Simulation summary

[PBE] SnZrPb2O6 (#107) (remark: doubtful: it includes the strain energy of another functional's geometry): formation energy = -1.94 eV per atom
[SevenNet-l3i5 (machine-learned potential)] SnAlW2Ti4 (#166): formation energy = -0.20 eV per atom
[PBE] SnCdSeTe (#156): formation energy = -0.36 eV per atom
[LDA+SOC] Ga3P2Sb (#156) (remark: doubtful: it includes the strain energy of another functional's geometry): formation energy = -0.22 eV per atom
[r²SCAN] TiHfCl8 (#3) (remark: doubtful: it includes the strain energy of another functional's geometry): formation energy = -1.96 eV per atom
[rev-vdW-DF2] PdSeS (#14): formation energy = -0.30 eV per atom
[rev-vdW-DF2] ReMoS4 (#187): formation energy = -0.71 eV per atom
[PBEsol] TaZr2HfSe8 (#12) (remark: doubtful: it includes the strain energy of another functional's geometry): formation energy = -1.19 eV per atom